1. TiSi2O6 (C222, no. 21), under biaxial strain of -2.25% in the (100) plane: HSEsol calculated band gap 6.1 eV
2. LaNi3B4O12 (R32, no. 155): DFT (r2SCAN) net moment 0.1 μB per atom